Relaxed structures from a DFT study of interstitial Fe at the 90° Shockley partial in Ge (Fd-3m)

They can include metastable forms and reference structures, such as a clean host or a free molecule. Learned potentials proposed many of the starting structures, and made any amorphous part.

The defect in the dipole's cell (FeGe576, charge +1, net moment 3 μB), relaxed in r2SCAN:
577
Lattice="19.6782 -19.7375 0.0104 21.9969 19.7375 -0.0297 0 0 16.0607" pbc="T T T"
Ge 20.505 -16.855 0.015
Ge 22.786 -16.018 0.013
Ge 15.736 -13.563 0.012
Ge 22.694 -13.561 0.009
Ge 18.054 -12.736 0.013
Ge 24.973 -12.696 0.006
Ge 11.008 -10.294 0.016
Ge 18.02 -10.269 0.009
Ge 24.944 -10.253 0.002
Ge 20.342 -9.451 0.007
Ge 20.372 -6.989 0.008
Ge 27.265 -6.997 -0.007
Ge 15.731 -6.159 0.002
Ge 22.696 -6.164 0.002
Ge 29.571 -6.195 0.019
Ge 8.613 -6.144 0.009
Ge 15.833 -3.69 0.002
Ge 22.794 -3.702 -0.001
Ge 3.832 -2.877 0.02
Ge 18.205 -2.879 0.001
Ge 18.521 -0.427 0.009
Ge 1.13 0.416 0.031
Ge 35.527 2.822 0.004
Ge 7.672 2.916 -0.005
Ge 21.152 2.871 0
Ge 14.359 3.016 0.015
Ge 30.622 3.586 0.04
Ge 23.498 3.703 -0.002
Ge 37.829 3.708 -0.004
Ge 16.661 3.761 0.003
Ge 30.652 6.09 0.015
Ge 16.724 6.197 0.006
Ge 23.61 6.165 -0.002
Ge 32.999 6.938 -0.011
Ge 19.028 7.004 -0.002
Ge 25.951 6.976 0
Ge 25.983 9.445 -0.002
Ge 19.051 9.452 0
Ge 14.46 10.247 0.024
Ge 21.354 10.281 -0.007
Ge 28.316 10.261 0.01
Ge 21.319 12.738 -0.009
Ge 28.29 12.739 -0.004
Ge 16.724 13.506 -0.014
Ge 23.622 13.565 -0.011
Ge 23.527 16.025 -0.014
Ge 18.892 16.835 -0.013
Ge 3.495 -0.414 0.082
Ge 7.95 0.448 0.072
Ge 14.441 12.678 0.057
Ge 31.927 -2.984 0.165
Ge 13.925 0.639 0.274
Ge 32.486 -0.641 0.679
Ge 11.605 0.647 1.304
Ge 34.793 -0.627 1.722
Ge 11.043 2.999 1.84
Ge 12.198 -6.083 1.943
Ge 12.233 -3.578 1.874
Ge 28.501 -2.843 1.929
Ge 28.805 -0.395 1.949
Ge 24.337 0.41 1.935
Ge 8.715 7.063 1.936
Ge 17.049 -16.852 2.022
Ge 19.342 -16.014 2.024
Ge 19.235 -13.557 2.018
Ge 26.123 -13.529 1.998
Ge 14.506 -12.794 2.018
Ge 21.537 -12.732 2.014
Ge 14.501 -10.297 2.01
Ge 21.5 -10.275 2.011
Ge 28.373 -10.253 1.979
Ge 16.84 -9.463 2.019
Ge 30.685 -9.498 1.996
Ge 9.839 -9.436 2.025
Ge 23.803 -9.44 2.01
Ge 30.691 -7.078 2.006
Ge 16.873 -6.984 2.021
Ge 23.83 -6.988 2.01
Ge 9.844 -6.926 2.012
Ge 19.218 -6.171 2.017
Ge 26.143 -6.171 2.001
Ge 5.034 -3.688 2.034
Ge 19.324 -3.703 2.02
Ge 26.212 -3.716 1.995
Ge 35.212 -3.017 2.008
Ge 21.673 -2.874 2.007
Ge 7.356 -2.827 2.043
Ge 14.677 -2.817 1.987
Ge 21.965 -0.419 1.989
Ge 17.491 0.423 2.038
Ge 39.371 0.422 1.985
Ge 4.264 2.885 2.014
Ge 17.719 2.879 2.015
Ge 24.657 2.863 1.993
Ge 34.175 3.536 1.999
Ge 27.051 3.649 1.986
Ge 20.04 3.705 2.01
Ge 6.508 3.766 1.98
Ge 13.273 3.894 1.996
Ge 27.128 6.131 1.996
Ge 34.16 6.057 1.992
Ge 20.147 6.162 2.006
Ge 13.301 6.298 2.007
Ge 29.491 6.923 2.038
Ge 15.611 7.028 2.014
Ge 22.466 6.995 2.004
Ge 29.508 9.428 2.014
Ge 15.618 9.455 2.023
Ge 22.501 9.456 2.004
Ge 17.909 10.277 2.007
Ge 24.822 10.281 2.002
Ge 17.872 12.72 2.004
Ge 24.797 12.747 2.001
Ge 20.157 13.555 2
Ge 27.117 13.581 2.003
Ge 20.059 16.005 1.987
Ge 22.336 16.848 1.99
Ge 22.019 19.309 2.002
Ge 32.976 -6.292 2.101
Ge 15.178 -0.387 2.085
Ge 4.67 0.434 2.088
Ge 31.716 2.765 2.118
Ge 32.949 -3.874 2.176
Ge 7.084 -0.356 2.196
Ge 31.111 0.355 2.416
Ge 11.741 -0.358 3.608
Ge 35.766 0.363 3.818
Ge 29.451 -3.872 3.904
Ge 11.13 -2.766 3.91
Ge 38.178 -0.436 3.934
Ge 27.658 0.392 3.942
Ge 9.887 3.85 3.861
Ge 9.872 6.273 3.919
Ge 20.513 -16.851 4.031
Ge 22.792 -16.011 4.031
Ge 15.728 -13.581 4.021
Ge 22.689 -13.561 4.023
Ge 18.049 -12.75 4.023
Ge 24.976 -12.732 4.016
Ge 11.007 -10.302 4.028
Ge 18.02 -10.283 4.021
Ge 24.931 -10.289 4.013
Ge 20.342 -9.461 4.019
Ge 27.224 -9.474 3.993
Ge 13.335 -9.428 4.009
Ge 20.373 -7 4.018
Ge 27.217 -7.047 4.016
Ge 13.35 -6.924 3.986
Ge 29.522 -6.297 3.992
Ge 22.692 -6.167 4.015
Ge 8.683 -6.056 4.031
Ge 15.713 -6.131 4.027
Ge 36.352 -3.781 4.018
Ge 22.796 -3.71 4.01
Ge 15.787 -3.649 4.034
Ge 8.67 -3.534 4.023
Ge 3.8 -2.887 4.031
Ge 18.181 -2.864 4.028
Ge 25.118 -2.88 4.006
Ge 3.476 -0.424 4.037
Ge 25.346 -0.424 3.983
Ge 1.15 0.425 4.011
Ge 20.872 0.417 4.032
Ge 28.162 2.823 4.036
Ge 35.491 2.832 3.978
Ge 14.294 2.906 3.981
Ge 21.164 2.871 4.013
Ge 7.621 3.015 4.014
Ge 16.606 3.709 4.018
Ge 23.513 3.7 4.001
Ge 37.814 3.688 3.989
Ge 16.701 6.162 4.02
Ge 23.622 6.168 4.005
Ge 32.999 6.926 4.011
Ge 19.01 6.981 4.012
Ge 25.966 6.982 4
Ge 12.161 7.061 4.012
Ge 19.04 9.433 4.011
Ge 12.164 9.48 4.002
Ge 26.002 9.462 4.004
Ge 14.476 10.233 4.041
Ge 21.342 10.269 4.012
Ge 28.341 10.295 4.013
Ge 21.309 12.727 4.009
Ge 28.339 12.792 4.005
Ge 16.728 13.516 4.025
Ge 23.61 13.554 4.006
Ge 23.504 16.011 3.999
Ge 18.914 16.85 3.993
Ge 18.499 -0.411 4.085
Ge 14.035 0.444 4.063
Ge 30.607 3.579 4.149
Ge 30.645 6.084 4.08
Ge 14.46 12.653 4.064
Ge 31.764 -3.021 4.192
Ge 8.049 0.626 4.3
Ge 31.234 -0.66 4.724
Ge 10.359 0.638 5.342
Ge 28.922 -0.632 5.749
Fe 30.724 -4.599 5.947
Ge 34.897 -0.421 5.949
Ge 39.352 0.412 5.941
Ge 10.921 2.979 5.87
Ge 17.018 -16.862 6.033
Ge 19.322 -16.029 6.037
Ge 19.222 -13.569 6.035
Ge 26.12 -13.514 6.038
Ge 14.554 -12.741 6.028
Ge 21.527 -12.745 6.033
Ge 14.526 -10.263 6.014
Ge 21.487 -10.289 6.03
Ge 28.368 -10.266 5.999
Ge 23.791 -9.464 6.022
Ge 30.683 -9.511 6.022
Ge 9.838 -9.443 6.037
Ge 16.86 -9.448 6.026
Ge 16.889 -6.979 6.022
Ge 23.801 -7.017 6.026
Ge 9.844 -6.938 6.034
Ge 19.231 -6.168 6.024
Ge 26.106 -6.215 6.019
Ge 12.192 -6.091 6.01
Ge 26.16 -3.784 6.021
Ge 5.016 -3.711 6.028
Ge 19.339 -3.707 6.022
Ge 12.22 -3.588 5.985
Ge 28.453 -3.006 5.974
Ge 21.685 -2.873 6.02
Ge 35.232 -2.878 6.002
Ge 7.318 -2.823 6.02
Ge 21.982 -0.421 6.032
Ge 24.315 0.426 6.012
Ge 4.269 2.898 6.028
Ge 17.705 2.872 6.028
Ge 24.633 2.879 6.02
Ge 13.232 3.739 5.997
Ge 20.037 3.697 6.018
Ge 27.004 3.693 6.02
Ge 34.316 3.666 6.025
Ge 6.52 3.789 6.042
Ge 34.23 6.143 6.014
Ge 13.269 6.185 6.006
Ge 20.144 6.159 6.019
Ge 27.11 6.161 6.021
Ge 8.731 7.038 5.956
Ge 15.576 6.984 6.03
Ge 22.468 6.984 6.015
Ge 15.6 9.423 6.048
Ge 22.501 9.446 6.016
Ge 29.498 9.453 6.03
Ge 17.9 10.244 6.021
Ge 24.822 10.266 6.014
Ge 17.875 12.685 6.019
Ge 24.791 12.733 6.01
Ge 20.152 13.555 6.014
Ge 27.108 13.561 6.011
Ge 20.06 16.013 6.01
Ge 22.341 16.852 6.008
Ge 22.039 19.319 5.981
Ge 30.688 -7.086 6.073
Ge 33.031 -6.301 6.107
Ge 14.632 -2.815 6.067
Ge 6.803 -0.385 6.129
Ge 4.5 0.431 6.068
Ge 17.32 0.428 6.095
Ge 31.99 2.805 6.137
Ge 29.465 6.965 6.053
Ge 33.051 -3.853 6.215
Ge 14.894 -0.348 6.202
Ge 32.611 0.39 6.433
Ge 10.228 -0.391 7.62
Ge 27.939 0.352 7.849
Ge 10.851 -2.803 7.916
Ge 36.046 0.389 7.931
Ge 9.889 3.838 7.911
Ge 20.504 -16.856 8.046
Ge 22.785 -16.02 8.044
Ge 15.736 -13.562 8.043
Ge 22.692 -13.563 8.04
Ge 18.054 -12.736 8.044
Ge 24.972 -12.699 8.038
Ge 11.008 -10.295 8.046
Ge 18.02 -10.27 8.04
Ge 24.94 -10.258 8.034
Ge 13.345 -9.454 8.024
Ge 20.342 -9.451 8.038
Ge 27.243 -9.445 8.013
Ge 13.377 -6.966 8.001
Ge 20.369 -6.989 8.039
Ge 27.245 -7.007 8.026
Ge 15.731 -6.16 8.032
Ge 22.693 -6.164 8.036
Ge 8.613 -6.144 8.04
Ge 36.323 -3.797 8.013
Ge 8.528 -3.668 8.028
Ge 15.833 -3.69 8.032
Ge 22.796 -3.703 8.032
Ge 18.205 -2.879 8.031
Ge 25.127 -2.874 8.024
Ge 18.521 -0.427 8.039
Ge 25.515 -0.43 7.956
Ge 38.347 -0.434 7.986
Ge 20.854 0.419 8.018
Ge 28.208 2.819 7.983
Ge 35.527 2.827 8.037
Ge 7.672 2.916 8.025
Ge 21.151 2.871 8.03
Ge 14.358 3.018 8.046
Ge 23.498 3.704 8.029
Ge 37.83 3.71 8.026
Ge 16.661 3.762 8.033
Ge 30.651 6.091 8.044
Ge 16.723 6.198 8.037
Ge 23.609 6.165 8.028
Ge 9.864 6.26 7.966
Ge 33 6.937 8.02
Ge 12.163 7.032 8.007
Ge 19.028 7.005 8.029
Ge 25.951 6.977 8.031
Ge 25.983 9.446 8.028
Ge 12.164 9.456 8.022
Ge 19.05 9.452 8.033
Ge 21.353 10.281 8.023
Ge 28.316 10.261 8.04
Ge 21.318 12.738 8.022
Ge 28.29 12.739 8.026
Ge 16.73 13.505 8.018
Ge 23.621 13.565 8.019
Ge 23.524 16.025 8.017
Ge 18.897 16.836 8.014
Ge 29.557 -6.23 8.096
Ge 29.616 -3.754 8.072
Ge 3.83 -2.877 8.051
Ge 3.494 -0.414 8.112
Ge 1.128 0.415 8.062
Ge 7.95 0.448 8.102
Ge 30.621 3.588 8.07
Ge 14.467 10.241 8.061
Ge 14.451 12.67 8.125
Ge 31.955 -2.97 8.231
Ge 13.924 0.64 8.304
Ge 32.492 -0.618 8.721
Ge 11.605 0.647 9.334
Ge 34.8 -0.625 9.759
Ge 12.233 -3.578 9.905
Ge 11.043 2.999 9.871
Ge 19.234 -13.557 10.049
Ge 26.123 -13.53 10.03
Ge 14.506 -12.793 10.049
Ge 21.537 -12.733 10.045
Ge 14.502 -10.297 10.041
Ge 21.5 -10.276 10.042
Ge 28.375 -10.254 10.016
Ge 16.84 -9.463 10.05
Ge 30.69 -9.506 10.038
Ge 23.803 -9.442 10.043
Ge 23.827 -6.991 10.042
Ge 9.844 -6.926 10.042
Ge 19.218 -6.171 10.048
Ge 26.137 -6.173 10.039
Ge 12.198 -6.083 9.973
Ge 26.226 -3.719 10.029
Ge 35.228 -3.014 10.043
Ge 21.672 -2.874 10.038
Ge 14.677 -2.817 10.017
Ge 21.964 -0.42 10.019
Ge 28.81 -0.43 9.985
Ge 24.336 0.409 9.966
Ge 39.37 0.421 10.018
Ge 4.264 2.885 10.045
Ge 17.719 2.879 10.045
Ge 24.657 2.862 10.022
Ge 34.175 3.536 10.033
Ge 27.051 3.649 10.017
Ge 20.04 3.705 10.04
Ge 6.508 3.766 10.01
Ge 13.271 3.896 10.027
Ge 27.129 6.13 10.025
Ge 34.161 6.057 10.024
Ge 20.146 6.162 10.037
Ge 13.3 6.302 10.041
Ge 15.612 7.026 10.047
Ge 22.465 6.995 10.034
Ge 8.715 7.062 9.969
Ge 29.508 9.427 10.045
Ge 22.501 9.457 10.035
Ge 17.907 10.279 10.04
Ge 24.821 10.282 10.032
Ge 17.873 12.723 10.042
Ge 24.796 12.748 10.031
Ge 20.158 13.555 10.033
Ge 27.116 13.58 10.033
Ge 20.052 16.005 10.023
Ge 22.331 16.848 10.022
Ge 22.018 19.309 10.033
Ge 17.048 -16.852 10.053
Ge 19.342 -16.014 10.055
Ge 9.839 -9.436 10.056
Ge 30.701 -7.09 10.071
Ge 16.873 -6.984 10.052
Ge 5.033 -3.688 10.065
Ge 19.324 -3.703 10.05
Ge 28.532 -2.89 10.077
Ge 7.355 -2.827 10.074
Ge 15.177 -0.386 10.115
Ge 4.669 0.434 10.119
Ge 17.491 0.423 10.068
Ge 31.714 2.773 10.147
Ge 29.491 6.922 10.068
Ge 15.618 9.452 10.064
Ge 32.981 -6.284 10.155
Ge 32.971 -3.864 10.232
Ge 7.084 -0.356 10.227
Ge 31.102 0.366 10.453
Ge 11.741 -0.358 11.638
Ge 11.13 -2.766 11.94
Ge 35.765 0.357 11.862
Ge 9.887 3.851 11.892
Ge 24.977 -12.731 12.047
Ge 24.936 -10.287 12.045
Ge 20.342 -9.461 12.05
Ge 27.228 -9.47 12.03
Ge 13.335 -9.428 12.039
Ge 20.373 -7 12.049
Ge 27.231 -7.043 12.042
Ge 13.35 -6.923 12.016
Ge 22.692 -6.167 12.048
Ge 29.576 -3.904 12.042
Ge 22.797 -3.71 12.039
Ge 25.12 -2.882 12.035
Ge 25.347 -0.425 12.012
Ge 38.178 -0.437 11.967
Ge 1.149 0.425 12.042
Ge 27.66 0.388 11.967
Ge 35.489 2.827 12.012
Ge 14.293 2.907 12.011
Ge 21.164 2.872 12.043
Ge 7.621 3.015 12.045
Ge 16.607 3.707 12.049
Ge 23.513 3.7 12.031
Ge 37.812 3.687 12.02
Ge 23.622 6.168 12.035
Ge 9.873 6.274 11.952
Ge 32.999 6.926 12.042
Ge 19.009 6.982 12.043
Ge 25.966 6.984 12.029
Ge 12.161 7.065 12.047
Ge 19.039 9.434 12.043
Ge 26.002 9.463 12.033
Ge 21.342 10.27 12.043
Ge 28.341 10.295 12.043
Ge 21.309 12.727 12.041
Ge 28.339 12.792 12.035
Ge 23.61 13.554 12.037
Ge 23.501 16.011 12.03
Ge 18.906 16.849 12.031
Ge 20.513 -16.851 12.062
Ge 22.792 -16.011 12.062
Ge 15.728 -13.582 12.051
Ge 22.689 -13.561 12.054
Ge 18.048 -12.75 12.054
Ge 11.007 -10.301 12.058
Ge 18.02 -10.284 12.051
Ge 29.539 -6.309 12.055
Ge 8.683 -6.056 12.061
Ge 15.713 -6.131 12.057
Ge 36.342 -3.772 12.076
Ge 15.786 -3.649 12.064
Ge 8.67 -3.534 12.053
Ge 3.799 -2.887 12.062
Ge 18.18 -2.864 12.058
Ge 3.476 -0.424 12.067
Ge 18.499 -0.411 12.115
Ge 14.035 0.445 12.093
Ge 20.871 0.417 12.062
Ge 28.163 2.819 12.064
Ge 30.645 6.084 12.112
Ge 16.701 6.16 12.053
Ge 12.157 9.483 12.056
Ge 14.469 10.237 12.076
Ge 14.46 12.658 12.122
Ge 16.725 13.523 12.059
Ge 31.8 -3.001 12.233
Ge 30.608 3.58 12.182
Ge 8.049 0.626 12.33
Ge 31.238 -0.647 12.754
Ge 10.359 0.638 13.372
Ge 28.916 -0.639 13.775
Ge 10.921 2.979 13.901
Ge 14.526 -10.262 14.044
Ge 28.384 -10.263 14.031
Ge 26.117 -6.206 14.047
Ge 12.192 -6.091 14.04
Ge 26.177 -3.77 14.046
Ge 12.22 -3.588 14.015
Ge 28.477 -3.017 14.012
Ge 21.684 -2.873 14.047
Ge 7.318 -2.823 14.05
Ge 34.894 -0.451 13.983
Ge 24.315 0.426 14.04
Ge 39.352 0.411 13.973
Ge 24.633 2.879 14.049
Ge 13.232 3.739 14.029
Ge 20.037 3.697 14.048
Ge 27.004 3.696 14.044
Ge 34.231 6.144 14.045
Ge 13.268 6.184 14.038
Ge 20.144 6.158 14.049
Ge 27.109 6.163 14.049
Ge 8.731 7.043 13.986
Ge 22.468 6.983 14.045
Ge 22.501 9.446 14.046
Ge 24.822 10.266 14.044
Ge 17.875 12.688 14.05
Ge 24.791 12.733 14.041
Ge 20.152 13.556 14.046
Ge 27.109 13.561 14.042
Ge 20.058 16.013 14.044
Ge 22.339 16.852 14.04
Ge 22.039 19.319 14.013
Ge 17.019 -16.863 14.063
Ge 19.322 -16.028 14.067
Ge 19.223 -13.568 14.065
Ge 26.122 -13.513 14.069
Ge 14.554 -12.741 14.058
Ge 21.528 -12.744 14.063
Ge 21.49 -10.287 14.06
Ge 23.793 -9.46 14.052
Ge 30.683 -9.465 14.066
Ge 9.838 -9.443 14.067
Ge 16.86 -9.447 14.056
Ge 16.889 -6.978 14.053
Ge 23.812 -7.013 14.055
Ge 30.681 -7.044 14.082
Ge 9.844 -6.937 14.065
Ge 32.979 -6.27 14.126
Ge 19.231 -6.168 14.055
Ge 5.016 -3.711 14.057
Ge 19.338 -3.707 14.051
Ge 35.172 -2.919 14.057
Ge 14.632 -2.815 14.097
Ge 21.982 -0.421 14.062
Ge 4.501 0.431 14.098
Ge 17.32 0.427 14.125
Ge 4.27 2.898 14.059
Ge 17.706 2.87 14.059
Ge 34.316 3.668 14.057
Ge 6.52 3.791 14.073
Ge 15.575 6.984 14.06
Ge 29.465 6.965 14.084
Ge 15.598 9.423 14.078
Ge 29.498 9.453 14.061
Ge 17.898 10.245 14.052
Ge 32.959 -3.85 14.186
Ge 6.803 -0.386 14.159
Ge 14.894 -0.348 14.233
Ge 31.993 2.804 14.169
Ge 32.617 0.392 14.463
Ge 10.228 -0.391 15.651
Ge 10.851 -2.803 15.946
Ge 27.937 0.364 15.865
Ge 9.889 3.838 15.942
Ge 27.246 -9.437 16.037
Ge 13.377 -6.965 16.031
Ge 29.622 -3.75 16.044
Ge 36.319 -3.797 16.041
Ge 25.122 -2.872 16.043
Ge 25.515 -0.428 15.985
Ge 38.344 -0.435 16.017
Ge 20.855 0.418 16.049
Ge 36.042 0.383 15.955
Ge 28.206 2.828 16.009
Ge 9.865 6.26 15.995
Ge 12.163 7.034 16.039
Ge 12.16 9.455 16.044
Ge 13.345 -9.454 16.055
Ge 8.528 -3.668 16.059
